Relaxed structures from a DFT study of interstitial H near the interface of Al2O3 on As-terminated GaAs(001)

They can include metastable forms and reference structures, such as a clean host or a free molecule. Learned potentials proposed many of the starting structures, and made any amorphous part.

A periodic cell (Al56As56Ga48H5O78, charge +1), relaxed in r2SCAN:
243
Lattice="11.3358 0 0 0 11.3358 0 -0.0883 -0.3394 31.3893" pbc="T T T"
As 9.628 3.466 0.046
As 3.634 3.514 0.261
As 1.119 6.523 0.267
As 7.537 7.297 0.313
As 0.867 0.39 0.371
H 0.05 5.468 0.504
As 10.317 10.012 0.549
As 4.851 10.146 0.727
As 6.557 0.583 0.912
Ga 8.576 5.274 1.391
Ga 11.167 2.506 1.605
Ga 5.383 2.679 1.741
Ga 2.696 5.253 1.676
Ga 0.027 8.056 1.802
Ga 5.893 8.174 1.865
Ga 2.749 11.006 1.869
Ga 8.561 10.93 2.061
As 7.074 3.967 3.005
As 4.237 6.716 3.023
As 9.834 6.671 3.124
As 1.312 3.839 3.152
As 1.433 9.473 3.24
As 4.12 1.159 3.265
As 9.918 1.158 3.271
As 7.135 9.532 3.449
Ga 5.653 5.329 4.487
Ga 8.413 2.569 4.57
Ga 11.265 5.282 4.553
Ga 2.852 8.021 4.571
Ga 11.297 10.955 4.589
Ga 5.601 11.053 4.637
Ga 2.731 2.542 4.66
Ga 8.54 8.037 4.711
As 1.324 1.075 6.033
As 7.055 1.109 6.022
As 9.855 3.918 6.036
As 4.222 3.959 5.992
As 1.389 6.666 5.999
As 4.238 9.502 5.981
As 7.025 6.68 6.051
As 9.928 9.54 6.053
Ga 2.504 10.664 7.183
Ga 5.695 2.597 7.385
Ga -0.02 8.083 7.431
Ga 8.481 10.988 7.431
Ga 11.25 2.481 7.477
Ga 2.808 5.317 7.463
Ga 8.463 5.311 7.478
Ga 5.646 8.136 7.472
H 3.559 0.348 8.292
As 9.863 1.061 8.889
As 1.379 3.89 8.865
As 7.063 3.92 8.912
As 4.22 6.742 8.881
As 9.888 6.729 8.871
As 1.341 9.482 8.918
As 7.069 9.575 8.861
As 4.463 1.318 9.086
Ga 8.473 2.491 10.325
Ga 11.3 5.314 10.291
Ga 5.655 5.363 10.311
Ga 2.834 8.135 10.335
Ga 8.491 8.157 10.294
Ga 11.28 10.971 10.296
Ga 2.777 2.57 10.387
Ga 5.758 10.993 10.378
As 1.394 1.028 11.68
As 4.247 3.984 11.744
As 9.85 3.95 11.719
As 1.389 6.708 11.719
As 7.092 6.748 11.734
As 4.241 9.614 11.695
As 9.875 9.561 11.737
As 7.132 1.083 11.803
Ga 11.257 2.451 13.021
Ga 5.697 2.577 13.132
Ga 11.269 8.088 13.121
Ga 5.692 8.224 13.09
Ga 2.807 5.341 13.199
Ga 2.839 11.01 13.156
Ga 8.455 5.338 13.251
Ga 8.524 10.975 13.251
As 1.365 3.774 14.435
As 4.263 1.195 14.486
As 4.301 6.832 14.517
As 1.389 9.494 14.463
As 9.976 1.096 14.559
As 7.045 9.544 14.624
As 7.047 3.903 14.693
As 9.912 6.734 14.669
Ga 11.232 5.038 15.908
Ga 2.84 8.192 15.937
Ga 0.128 10.975 15.917
Ga 5.67 11.143 15.908
Ga 2.802 2.502 15.996
Ga 5.498 5.323 16.037
Ga 8.543 2.435 16.089
Ga 8.545 8.226 16.137
As 1.921 6.075 17.004
As 9.586 10.151 17.145
As 3.717 10.209 17.158
As 1.865 0.618 17.397
As 3.703 4.353 17.438
As 7.044 1.037 17.537
As 10.141 3.589 17.5
As 7.062 6.689 17.506
H 5.947 2.126 17.697
H 1.433 6.311 18.417
Al 8.711 5.206 18.589
Al 10.044 9.84 19.418
Al 4.255 10.257 19.511
O 9.751 6.108 19.685
Al 6.406 7.39 19.729
O 10.91 8.327 19.951
O 5.078 8.726 20.018
O 5.325 0.285 20.093
O 8.197 4.333 20.145
O 8.412 10.129 20.117
O 2.246 7.487 20.227
O 2.583 10.307 20.17
Al 7.275 0.12 20.307
O 2.736 1.981 20.258
Al 1.487 0.565 20.413
O 5.486 3.243 20.416
O 5.14 6.251 20.447
Al 1.201 9.068 20.39
O 0.071 10.65 20.408
O 8.262 1.597 20.559
Al 4.452 1.79 20.574
O 0.267 1.957 20.602
O 0.366 4.625 20.613
Al 3.951 7.544 20.705
Al 7.253 3.066 20.811
O 2.854 4.679 20.8
Al 1.557 5.906 20.78
O 7.76 7.738 20.791
Al 1.544 3.262 20.933
Al 9.9 4.753 20.92
Al 9.608 7.416 20.914
Al 4.603 4.693 21.131
Al 9.993 1.657 21.282
Al 7.884 9.228 21.865
O 9.704 3.265 22.064
O 9.62 8.899 22.146
O 7.215 10.912 22.122
O 9.751 6.051 22.166
O 1.077 9.05 22.166
O 1.783 0.61 22.279
O 4.405 1.695 22.343
O 3.775 7.707 22.44
Al 10.948 10.12 22.386
O 10.153 0.4 22.495
O 1.335 6.363 22.501
O 7.018 2.904 22.588
O 4.858 4.527 22.848
O 1.494 3.436 22.878
O 4.162 10.237 22.937
Al 3.415 0.381 23.019
Al 2.082 7.906 23.017
O 6.693 8.513 23.163
Al 4.951 8.8 23.263
Al 5.456 2.603 23.441
Al 8.578 3.057 23.415
Al 1.355 1.792 23.564
Al 1.322 5.05 23.689
Al 7.521 0.219 23.754
Al 9.545 5.93 23.889
O 8.645 1.544 24.232
O 11.222 10.333 24.189
O 6.018 0.934 24.362
O 8.504 4.505 24.365
Al 10.057 0.406 24.527
O 2.749 1.121 24.495
O 8.761 7.384 24.454
O -0.027 1.803 24.601
Al 4.611 5.054 24.582
O 11.11 5.359 24.636
O 2.768 5.6 24.58
O 8.668 10.408 24.558
O 2.072 8.48 24.673
Al 6.75 7.655 24.815
O 4.956 3.316 24.944
O 4.937 8.228 24.934
O 6.295 5.924 25.02
Al 9.125 8.881 25.336
Al 0.791 9.517 25.4
Al 7.511 4.885 25.834
Al 3.5 8.989 25.805
O 4.256 10.586 25.946
Al 5.617 0.357 25.992
Al 2.861 0.538 26.182
O 7.578 8.51 26.261
O 10.737 8.742 26.286
Al -0.009 1.985 26.378
Al 2.737 6.025 26.367
O 1.914 10.344 26.408
O 10.313 0.515 26.499
O 4.154 5.034 26.485
Al 10.831 5.111 26.461
O 9.006 5.614 26.608
Al 4.737 3.38 26.719
O 4.467 1.508 26.834
O 1.714 1.867 26.817
O 6.997 0.048 26.922
O 10.628 3.463 26.965
O 6.564 3.825 26.957
O 1.14 5.608 26.957
O 3.175 7.672 26.965
Al 7.715 8.39 27.986
Al 11.122 8.675 28.101
Al 10.336 0.315 28.268
O 3.766 3.144 28.42
Al 8.846 5.647 28.386
O 7.43 6.725 28.493
Al 6.949 0.131 28.637
Al 1.73 2.354 28.562
O 9.411 8.593 28.614
Al 4.451 1.389 28.737
O 11.209 1.767 28.737
Al 6.824 3.561 28.728
O 10.557 5.505 28.687
O 1.047 7.613 28.682
O 0.194 10.333 28.664
Al 2.966 7.699 28.757
O 8.495 4.01 28.875
Al 1.052 5.731 28.89
O 5.149 -0.247 28.989
O 6.245 1.92 28.989
O 8.808 0.01 29.109
O 2.667 0.883 29.067
Al 10.551 3.533 29.057
O 1.076 3.891 29.146
O 2.915 5.891 29.079
O 7.113 9.524 29.224
O 4.851 7.78 29.288
O 5.671 4.847 29.397
O 2.951 9.421 29.371
Al 1.757 10.736 29.537
Al 3.911 4.482 29.622
Al 6.112 6.557 29.735
Al 4.768 9.537 29.724
Al 8.808 9.724 29.942
H 6.845 0.413 30.847

A periodic cell (Al56As56Ga48H5O78, charge +1), relaxed in r2SCAN:
243
Lattice="11.3358 0 0 0 11.3358 0 -0.0883 -0.3394 31.3893" pbc="T T T"
As 9.619 3.483 0.041
As 3.624 3.538 0.268
As 1.111 6.546 0.264
As 7.536 7.321 0.306
As 0.864 0.413 0.369
H 0.045 5.491 0.507
As 10.316 10.034 0.55
As 4.846 10.173 0.725
As 6.554 0.606 0.91
Ga 8.574 5.297 1.385
Ga 11.158 2.531 1.605
Ga 5.373 2.695 1.743
Ga 2.694 5.289 1.679
Ga 0.028 8.083 1.804
Ga 5.89 8.203 1.857
Ga 2.746 11.034 1.873
Ga 8.562 10.955 2.062
As 7.067 3.991 2.993
As 4.226 6.77 3.023
As 1.305 3.868 3.143
As 9.83 6.696 3.118
As 1.431 9.502 3.244
As 4.117 1.179 3.275
As 9.922 1.179 3.275
As 7.135 9.554 3.443
Ga 11.261 5.31 4.547
Ga 5.647 5.372 4.456
Ga 8.407 2.591 4.558
Ga 2.857 8.082 4.599
Ga 11.311 10.985 4.604
Ga 5.596 11.055 4.644
Ga 2.702 2.561 4.657
Ga 8.539 8.061 4.707
As 4.207 4.01 5.946
As 1.341 1.076 6.047
As 7.047 1.132 6.013
As 9.844 3.941 6.022
As 1.382 6.703 5.99
As 7.02 6.698 6.04
As 4.216 9.565 6.023
As 9.925 9.566 6.051
Ga 5.654 2.63 7.335
Ga 11.252 2.499 7.436
Ga 2.794 5.341 7.442
Ga 0.006 8.137 7.43
Ga 5.619 8.146 7.442
Ga 2.73 10.931 7.401
Ga 8.489 11.027 7.421
Ga 8.447 5.317 7.468
As 4.014 1.314 8.626
As 1.343 3.926 8.846
As 9.9 6.74 8.842
As 7.109 9.536 8.833
As 9.885 1.071 8.88
As 7.035 3.908 8.889
As 4.215 6.746 8.872
As 1.384 9.539 8.886
H 5.006 0.536 9.502
Ga 8.473 2.49 10.283
Ga 2.73 2.565 10.325
Ga 11.276 5.325 10.281
Ga 5.643 5.353 10.292
Ga 2.799 8.129 10.3
Ga 8.517 8.121 10.291
Ga 11.291 10.951 10.285
Ga 5.965 10.715 10.597
As 1.386 1.028 11.67
As 4.232 3.945 11.695
As 9.834 3.942 11.707
As 1.38 6.699 11.712
As 7.085 6.733 11.724
As 4.201 9.56 11.735
As 9.875 9.552 11.733
As 7.147 1.095 11.808
Ga 11.249 2.446 13.01
Ga 5.667 2.57 13.124
Ga 11.265 8.077 13.117
Ga 5.691 8.179 13.117
Ga 2.799 5.307 13.167
Ga 8.446 5.326 13.243
Ga 2.824 11.025 13.165
Ga 8.536 10.957 13.262
As 1.354 3.765 14.428
As 4.258 1.187 14.493
As 4.284 6.793 14.515
As 1.383 9.487 14.459
As 9.975 1.093 14.56
As 7.04 9.532 14.626
As 7.034 3.89 14.681
As 9.903 6.725 14.663
Ga 11.224 5.033 15.902
Ga 2.833 8.179 15.93
Ga 0.122 10.964 15.918
Ga 5.666 11.132 15.912
Ga 2.787 2.496 15.994
Ga 5.491 5.302 16.043
Ga 8.531 2.429 16.084
Ga 8.542 8.214 16.14
As 1.91 6.068 17.002
As 9.579 10.142 17.146
As 3.712 10.197 17.158
As 1.86 0.609 17.393
As 3.688 4.342 17.441
As 7.036 1.032 17.535
As 10.13 3.584 17.494
As 7.051 6.681 17.506
H 5.939 2.121 17.687
H 1.425 6.311 18.414
Al 8.705 5.203 18.591
Al 10.037 9.84 19.421
Al 4.248 10.256 19.514
O 9.744 6.107 19.685
Al 6.398 7.389 19.73
O 10.903 8.327 19.952
O 5.071 8.725 20.019
O 5.319 0.286 20.093
O 8.191 4.331 20.145
O 8.404 10.13 20.117
O 2.238 7.487 20.227
O 2.576 10.308 20.171
Al 7.268 0.12 20.315
O 2.729 1.98 20.259
Al 1.48 0.565 20.421
O 5.479 3.244 20.416
O 5.132 6.251 20.447
Al 1.193 9.068 20.392
O 0.065 10.651 20.408
O 8.254 1.597 20.559
Al 4.444 1.791 20.576
O 0.261 1.958 20.604
O 0.359 4.626 20.614
Al 3.943 7.545 20.707
Al 7.246 3.066 20.813
O 2.847 4.679 20.802
Al 1.551 5.906 20.785
O 7.753 7.739 20.789
Al 1.537 3.263 20.936
Al 9.893 4.753 20.924
Al 9.601 7.416 20.915
Al 4.596 4.693 21.133
Al 9.986 1.657 21.285
Al 7.877 9.227 21.868
O 9.696 3.266 22.065
O 9.613 8.9 22.146
O 7.209 10.912 22.126
O 9.744 6.053 22.168
O 1.069 9.05 22.168
O 1.776 0.612 22.284
O 4.399 1.699 22.345
O 3.767 7.71 22.441
Al 10.94 10.121 22.391
O 10.146 0.4 22.495
O 1.327 6.365 22.503
O 7.011 2.906 22.589
O 4.853 4.529 22.849
O 1.486 3.439 22.881
O 4.157 10.241 22.93
Al 3.411 0.385 23.023
Al 2.074 7.907 23.021
O 6.685 8.514 23.162
Al 4.943 8.804 23.264
Al 5.449 2.607 23.444
Al 8.571 3.06 23.417
Al 1.349 1.796 23.569
Al 1.314 5.054 23.696
Al 7.515 0.222 23.757
Al 9.539 5.934 23.893
O 8.639 1.546 24.233
O 11.215 10.335 24.192
O 6.012 0.938 24.362
O 8.495 4.51 24.365
Al 10.05 0.409 24.535
O 2.744 1.127 24.497
O 8.755 7.39 24.453
O -0.033 1.805 24.606
Al 4.605 5.059 24.584
O 11.103 5.365 24.64
O 2.763 5.607 24.581
O 8.662 10.411 24.56
O 2.066 8.485 24.675
Al 6.743 7.661 24.816
O 4.95 3.321 24.946
O 4.931 8.236 24.936
O 6.288 5.93 25.018
Al 9.12 8.884 25.34
Al 0.785 9.521 25.404
Al 7.503 4.89 25.834
Al 3.494 8.998 25.808
O 4.251 10.594 25.945
Al 5.612 0.366 25.995
Al 2.856 0.545 26.186
O 7.571 8.517 26.261
O 10.73 8.746 26.29
Al -0.016 1.99 26.385
Al 2.734 6.033 26.37
O 1.91 10.35 26.408
O 10.306 0.519 26.502
O 4.151 5.041 26.485
Al 10.825 5.121 26.47
O 8.996 5.623 26.604
Al 4.731 3.387 26.721
O 4.46 1.516 26.835
O 1.708 1.875 26.818
O 6.993 0.058 26.922
O 10.619 3.47 26.964
O 6.558 3.832 26.958
O 1.138 5.615 26.957
O 3.171 7.68 26.967
Al 7.707 8.4 27.987
Al 11.115 8.683 28.106
Al 10.329 0.319 28.272
O 3.76 3.154 28.421
Al 8.838 5.659 28.382
O 7.421 6.734 28.489
Al 6.944 0.14 28.638
Al 1.726 2.364 28.564
O 9.403 8.601 28.617
Al 4.445 1.398 28.739
O 11.202 1.774 28.731
Al 6.818 3.571 28.729
O 10.552 5.518 28.671
O 1.042 7.622 28.68
O 0.189 10.341 28.665
Al 2.961 7.709 28.759
O 8.489 4.021 28.871
Al 1.047 5.741 28.891
O 5.142 -0.238 28.985
O 6.239 1.93 28.988
O 8.801 0.015 29.112
O 2.662 0.893 29.067
Al 10.543 3.542 29.055
O 1.066 3.9 29.144
O 2.91 5.9 29.077
O 7.103 9.534 29.223
O 4.844 7.79 29.29
O 5.666 4.857 29.397
O 2.946 9.431 29.372
Al 1.751 10.746 29.542
Al 3.906 4.493 29.625
Al 6.106 6.568 29.735
Al 4.764 9.548 29.725
Al 8.797 9.728 29.95
H 6.842 0.439 30.845

A periodic cell (Al56As56Ga48H5O78, charge -1), relaxed in r2SCAN:
243
Lattice="11.3358 0 0 0 11.3358 0 -0.0883 -0.3394 31.3893" pbc="T T T"
As 9.66 3.445 0.031
As 1.09 6.533 0.246
As 3.658 3.536 0.262
As 7.53 7.258 0.288
As 1.108 0.508 0.409
H 0.032 5.478 0.516
As 10.259 10.053 0.469
As 4.926 10.179 0.695
As 6.624 0.627 0.874
Ga 8.58 5.25 1.36
Ga 11.281 2.475 1.518
Ga 5.421 2.68 1.733
Ga 2.711 5.297 1.655
Ga 11.304 8.151 1.71
Ga 5.914 8.196 1.826
Ga 2.88 11.096 1.844
Ga 8.588 10.912 1.989
As 7.098 3.974 3.001
As 4.243 6.773 3.009
As 1.335 3.865 3.12
As 9.862 6.69 3.082
As 9.952 1.162 3.203
As 1.476 9.517 3.155
As 4.212 1.185 3.308
As 7.157 9.549 3.422
Ga 5.664 5.369 4.435
Ga 8.462 2.554 4.529
Ga 11.289 5.311 4.517
Ga 0.006 10.975 4.52
Ga 2.739 2.561 4.636
Ga 2.857 8.102 4.56
Ga 8.572 8.055 4.672
Ga 5.652 11.038 4.662
As 4.236 4.007 5.945
As 1.349 1.067 5.999
As 7.102 1.118 6.023
As 9.875 3.932 6.003
As 1.411 6.702 5.975
As 7.047 6.697 6.021
As 4.232 9.559 6.019
As 9.967 9.564 6.019
Ga 5.681 2.613 7.321
Ga 11.286 2.491 7.411
Ga 2.824 5.344 7.429
Ga 8.473 5.31 7.446
Ga 0.033 8.135 7.408
Ga 5.656 8.149 7.43
Ga 2.738 10.95 7.367
Ga 8.535 11.006 7.416
As 4.005 1.334 8.583
As 1.369 3.926 8.837
As 9.926 6.736 8.835
As 7.149 9.526 8.842
As 9.922 1.066 8.88
As 7.062 3.899 8.883
As 4.246 6.747 8.871
As 1.412 9.54 8.875
H 4.974 0.458 9.493
Ga 8.495 2.477 10.28
Ga 2.751 2.555 10.298
Ga 5.666 5.341 10.286
Ga 11.292 5.314 10.263
Ga 2.83 8.136 10.297
Ga 8.531 8.105 10.281
Ga -0.019 10.94 10.281
Ga 5.942 10.76 10.53
As 1.416 1.017 11.67
As 4.253 3.927 11.695
As 9.858 3.932 11.711
As 1.401 6.691 11.703
As 7.107 6.717 11.733
As 4.246 9.544 11.746
As 9.894 9.539 11.734
As 7.173 1.073 11.807
Ga 11.273 2.432 13.008
Ga 5.699 2.551 13.116
Ga 11.286 8.066 13.112
Ga 5.71 8.162 13.119
Ga 2.818 5.297 13.158
Ga 8.468 5.31 13.244
Ga 2.857 11.005 13.155
Ga 8.555 10.951 13.256
As 1.371 3.757 14.435
As 4.28 1.175 14.498
As 4.301 6.776 14.528
As 1.401 9.479 14.464
As 9.996 1.081 14.569
As 7.057 9.523 14.63
As 7.051 3.877 14.692
As 9.921 6.715 14.672
Ga 11.239 5.022 15.911
Ga 2.845 8.163 15.931
Ga 0.142 10.957 15.922
Ga 5.68 11.116 15.92
Ga 2.805 2.482 15.993
Ga 8.548 2.417 16.09
Ga 5.495 5.279 16.052
Ga 8.552 8.207 16.14
As 1.927 6.049 17.024
As 9.599 10.13 17.155
As 3.721 10.184 17.171
As 1.876 0.601 17.402
As 10.128 3.589 17.512
As 3.696 4.319 17.461
As 7.046 6.681 17.519
As 7.051 1.016 17.552
H 5.953 2.104 17.708
H 1.436 6.279 18.438
Al 8.697 5.205 18.605
Al 10.027 9.841 19.433
Al 4.232 10.263 19.529
O 9.731 6.109 19.706
Al 6.381 7.392 19.738
O 10.888 8.326 19.971
O 5.056 8.731 20.036
O 5.3 0.296 20.103
O 8.392 10.133 20.122
O 8.176 4.336 20.161
O 2.219 7.489 20.244
O 2.562 10.309 20.192
Al 7.257 0.127 20.309
O 2.707 1.983 20.281
Al 1.462 0.568 20.447
O 5.464 3.25 20.428
Al 1.175 9.072 20.412
O 0.054 10.653 20.417
O 5.108 6.258 20.455
O 8.239 1.605 20.573
Al 4.425 1.798 20.59
O 0.241 1.96 20.621
O 0.341 4.626 20.639
Al 3.924 7.555 20.724
Al 7.23 3.071 20.83
O 2.827 4.678 20.822
Al 1.532 5.907 20.805
O 7.735 7.742 20.801
Al 9.876 4.757 20.946
Al 9.584 7.419 20.934
Al 1.516 3.262 20.97
Al 4.577 4.699 21.144
Al 9.969 1.659 21.305
Al 7.855 9.234 21.877
O 9.678 3.268 22.083
O 7.195 10.921 22.127
O 9.726 6.057 22.188
O 9.592 8.905 22.153
O 1.046 9.052 22.186
O 1.75 0.624 22.31
O 4.375 1.716 22.357
Al 10.917 10.121 22.419
O 10.127 0.398 22.506
O 1.307 6.364 22.522
O 3.741 7.724 22.455
O 6.995 2.914 22.603
O 1.458 3.441 22.913
O 4.839 4.551 22.855
O 4.145 10.263 22.908
Al 3.389 0.4 23.043
Al 2.049 7.907 23.046
O 6.655 8.526 23.16
Al 4.914 8.824 23.275
Al 8.554 3.065 23.439
Al 5.433 2.612 23.458
Al 1.319 1.797 23.615
Al 1.292 5.061 23.731
Al 7.496 0.225 23.765
Al 9.526 5.944 23.919
O 8.618 1.547 24.244
O 11.184 10.327 24.215
O 5.99 0.948 24.355
O 8.475 4.521 24.371
O 2.729 1.132 24.517
O 8.741 7.408 24.45
Al 10.024 0.405 24.583
O -0.065 1.791 24.647
Al 4.586 5.076 24.594
O 2.747 5.624 24.597
O 8.636 10.409 24.564
O 11.085 5.382 24.665
O 2.037 8.496 24.69
Al 6.715 7.677 24.817
O 4.92 3.335 24.946
O 4.902 8.258 24.941
O 6.271 5.946 25.011
Al 9.1 8.889 25.361
Al 0.754 9.522 25.439
Al 7.487 4.913 25.842
Al 3.461 9.021 25.831
O 4.233 10.611 25.949
Al 5.589 0.385 25.996
Al 2.835 0.568 26.222
O 7.534 8.527 26.247
O 10.704 8.751 26.32
Al 2.725 6.043 26.404
O 1.899 10.36 26.41
O 10.266 0.487 26.524
Al -0.064 1.977 26.451
O 4.154 5.064 26.483
Al 10.806 5.141 26.518
O 8.97 5.653 26.602
Al 4.717 3.405 26.728
O 4.45 1.541 26.825
O 1.683 1.914 26.797
O 6.982 0.081 26.901
O 6.55 3.836 26.94
O 10.565 3.481 26.958
O 1.131 5.615 26.967
O 3.152 7.696 26.978
Al 7.657 8.387 27.971
Al 11.072 8.688 28.164
Al 10.288 0.276 28.313
O 3.734 3.172 28.41
Al 8.814 5.685 28.388
O 7.372 6.722 28.465
Al 6.924 0.154 28.621
Al 1.721 2.377 28.55
O 10.536 5.539 28.63
O 9.338 8.595 28.61
Al 4.434 1.419 28.737
O 11.17 1.765 28.668
Al 6.811 3.584 28.718
O 1.024 7.631 28.696
O 0.189 10.341 28.699
Al 2.951 7.724 28.779
O 8.477 4.041 28.864
Al 1.031 5.748 28.926
O 5.131 -0.208 28.972
O 2.664 0.888 28.964
O 6.23 1.95 28.962
O 8.739 -0.042 29.112
Al 10.509 3.533 29.056
O 1.031 3.894 29.132
O 2.895 5.899 29.058
O 6.982 9.501 29.178
O 4.819 7.768 29.286
O 5.648 4.848 29.358
O 2.968 9.446 29.367
Al 3.897 4.501 29.632
Al 1.778 10.769 29.577
Al 6.075 6.55 29.743
Al 4.824 9.543 29.694
Al 8.656 9.656 30.02
H 6.924 0.535 30.822

A periodic cell (Al56As56Ga48H5O78, charge -1), relaxed in r2SCAN:
243
Lattice="11.3358 0 0 0 11.3358 0 -0.0883 -0.3394 31.3893" pbc="T T T"
As 9.619 3.462 0.043
As 3.631 3.523 0.263
As 1.108 6.522 0.26
As 7.538 7.305 0.306
As 0.866 0.399 0.379
H 0.04 5.466 0.493
As 10.32 10.015 0.553
As 4.849 10.147 0.734
As 6.558 0.581 0.914
Ga 8.571 5.274 1.408
Ga 11.148 2.518 1.635
Ga 2.692 5.268 1.693
Ga 5.373 2.668 1.76
Ga 0.031 8.058 1.818
Ga 5.891 8.173 1.878
Ga 2.75 11.015 1.89
Ga 8.565 10.93 2.083
As 7.065 3.962 3.002
As 4.225 6.74 3.041
As 9.833 6.67 3.126
As 1.305 3.847 3.156
As 1.439 9.476 3.247
As 4.115 1.161 3.288
As 9.921 1.155 3.295
As 7.135 9.528 3.456
Ga 5.635 5.32 4.491
Ga 8.39 2.556 4.594
Ga 11.26 5.285 4.579
Ga 2.863 8.068 4.632
Ga -0.011 10.958 4.629
Ga 2.706 2.546 4.696
Ga 8.549 8.04 4.733
Ga 5.599 11.032 4.678
As 7.032 1.111 6.044
As 9.839 3.912 6.043
As 4.22 3.96 5.996
As 1.385 6.678 6.012
As 7.02 6.659 6.032
As 1.35 1.049 6.066
As 9.936 9.548 6.06
As 4.206 9.553 6.054
Ga 5.591 2.512 7.463
Ga 11.256 2.465 7.469
Ga 2.802 5.313 7.473
Ga 8.434 5.293 7.498
Ga 0.006 8.122 7.456
Ga 5.628 8.105 7.45
Ga 2.757 10.962 7.483
Ga 8.452 10.977 7.471
As 4.119 1.12 8.833
As 7.095 9.458 8.834
H 6.983 0.979 8.949
As 9.876 1.049 8.901
As 1.357 3.892 8.871
As 7.021 3.894 8.908
As 4.193 6.748 8.898
As 9.898 6.719 8.863
As 1.39 9.516 8.905
Ga 6.028 0.045 9.917
Ga 2.755 2.485 10.313
Ga 8.437 2.461 10.325
Ga 5.635 5.348 10.301
Ga 11.299 5.319 10.294
Ga 8.484 8.099 10.305
Ga 11.297 10.942 10.292
Ga 2.866 8.21 10.384
As 4.37 9.743 11.557
As 1.376 1.013 11.704
As 4.216 3.928 11.704
As 9.841 3.948 11.713
As 1.395 6.72 11.71
As 9.852 9.547 11.736
As 7.059 6.727 11.757
As 7.111 1.094 11.854
Ga 11.238 2.446 13.018
Ga 5.624 8.27 13.023
Ga 5.668 2.571 13.141
Ga 11.261 8.082 13.111
Ga 2.888 10.948 13.081
Ga 2.793 5.311 13.161
Ga 8.444 5.32 13.245
Ga 8.492 10.959 13.252
As 1.351 3.762 14.443
As 1.39 9.498 14.447
As 4.238 1.173 14.492
As 4.287 6.822 14.488
As 9.954 1.086 14.565
As 7.013 9.517 14.621
As 7.028 3.893 14.709
As 9.901 6.723 14.671
Ga 11.222 5.031 15.91
Ga 2.816 8.169 15.908
Ga 0.124 10.971 15.902
Ga 5.652 11.123 15.905
Ga 2.793 2.488 15.995
Ga 5.476 5.322 16.021
Ga 8.529 2.425 16.096
Ga 8.526 8.218 16.116
As 1.912 6.057 17.024
As 9.59 10.129 17.142
As 3.695 10.184 17.162
As 1.851 0.603 17.416
As 3.698 4.342 17.441
As 10.118 3.59 17.517
As 7.042 6.691 17.512
As 7.038 1.001 17.56
H 5.941 2.084 17.755
H 1.423 6.269 18.447
Al 8.693 5.216 18.59
Al 10.049 9.835 19.404
Al 4.246 10.259 19.499
O 9.737 6.118 19.692
Al 6.406 7.396 19.726
O 10.913 8.327 19.97
O 5.08 8.736 20.033
O 5.306 0.288 20.096
O 8.424 10.134 20.124
Al 7.278 0.132 20.248
O 8.181 4.349 20.163
O 2.248 7.501 20.238
O 2.584 10.312 20.189
O 2.729 1.996 20.266
Al 1.482 0.574 20.386
O 5.479 3.247 20.423
Al 1.202 9.078 20.396
O 0.066 10.653 20.415
O 5.137 6.259 20.459
O 8.261 1.607 20.56
Al 4.444 1.794 20.57
O 0.261 1.966 20.601
O 0.356 4.633 20.622
Al 3.953 7.554 20.71
Al 7.245 3.069 20.811
O 2.844 4.688 20.807
Al 1.549 5.917 20.767
O 7.753 7.749 20.8
Al 1.535 3.271 20.934
Al 9.888 4.761 20.919
Al 9.6 7.424 20.922
Al 4.594 4.698 21.129
Al 9.987 1.664 21.279
Al 7.882 9.25 21.853
O 9.7 3.272 22.068
O 7.208 10.929 22.106
O 9.745 6.057 22.174
O 9.614 8.908 22.156
O 1.074 9.059 22.174
O 1.769 0.621 22.276
O 4.399 1.698 22.344
O 3.774 7.715 22.447
Al 10.944 10.132 22.379
O 10.147 0.411 22.497
O 1.329 6.37 22.497
O 7.011 2.908 22.592
O 4.85 4.531 22.849
O 1.483 3.444 22.884
Al 3.399 0.389 23.012
Al 2.078 7.91 23.016
O 4.141 10.242 22.968
O 6.689 8.532 23.168
Al 4.947 8.81 23.268
Al 5.448 2.606 23.442
Al 8.572 3.064 23.415
Al 1.344 1.798 23.565
Al 7.514 0.228 23.738
Al 1.312 5.061 23.691
Al 9.54 5.937 23.896
O 8.638 1.551 24.232
O 11.212 10.338 24.187
O 6.017 0.939 24.364
O 8.496 4.512 24.367
Al 10.049 0.413 24.529
O 2.741 1.13 24.493
O 8.754 7.392 24.456
O -0.033 1.805 24.609
Al 4.604 5.059 24.582
O 11.105 5.373 24.645
O 2.761 5.606 24.581
O 8.658 10.418 24.555
O 2.062 8.477 24.674
Al 6.745 7.667 24.815
O 4.949 3.321 24.945
O 4.932 8.236 24.938
O 6.29 5.933 25.017
Al 9.119 8.892 25.334
Al 0.783 9.52 25.396
Al 7.504 4.893 25.837
Al 3.491 9.002 25.805
Al 5.618 0.366 25.998
O 4.257 10.594 25.953
Al 2.86 0.548 26.183
O 7.573 8.524 26.259
O 10.73 8.749 26.285
Al -0.017 1.987 26.391
Al 2.733 6.032 26.373
O 1.916 10.349 26.392
O 10.305 0.514 26.5
O 4.153 5.043 26.48
Al 10.827 5.121 26.48
O 8.995 5.627 26.606
Al 4.731 3.387 26.723
O 4.463 1.517 26.834
O 1.711 1.875 26.815
O 6.995 0.062 26.933
O 10.614 3.469 26.954
O 6.558 3.831 26.956
O 1.14 5.612 26.961
O 3.17 7.681 26.963
Al 7.709 8.402 27.986
Al 11.116 8.683 28.106
Al 10.33 0.313 28.273
O 3.759 3.155 28.416
Al 8.836 5.662 28.387
O 7.417 6.735 28.48
Al 1.727 2.361 28.563
O 9.405 8.599 28.613
Al 6.944 0.135 28.651
Al 4.445 1.398 28.747
O 11.204 1.772 28.717
Al 6.816 3.572 28.732
O 10.552 5.516 28.666
O 1.044 7.621 28.677
O 0.197 10.34 28.657
Al 2.965 7.708 28.757
O 8.485 4.025 28.869
Al 1.048 5.741 28.91
O 5.141 -0.239 28.99
O 6.238 1.931 28.987
O 8.806 0.008 29.113
O 2.661 0.888 29.06
Al 10.542 3.537 29.08
O 1.065 3.896 29.141
O 2.915 5.898 29.071
O 7.106 9.533 29.22
O 4.844 7.79 29.282
O 5.664 4.859 29.387
O 2.944 9.43 29.367
Al 3.907 4.488 29.634
Al 1.75 10.744 29.56
Al 6.107 6.569 29.739
Al 4.759 9.547 29.737
Al 8.797 9.721 29.964
H 6.853 0.406 30.846
